Computed values

V2MoIr in Fm-3m, #225
functional: DFT (r2SCAN)
density of states within about 0.4 eV of the Fermi energy: 1.079 states/eV per atom

B1 InP, Ge-on-P substitution, 1 of 16 replaced
functional: SG4
substitutional energy: 0.55 eV

Sr2Cu3O5 in Cmmm, #65, S-on-O substitution (site 2 of 3), 1 of 20 replaced
functional: DFT-LDA
density of states within about 0.4 eV of the Fermi energy: 0.326 states/eV per atom

Ca5Ag4Zn in P4/mmm, #123, (101) surface, film 14.3 angstroms in thickness
functional: HSEsol
density of states within about 0.2 eV of the Fermi energy: 0.560 states/eV per atom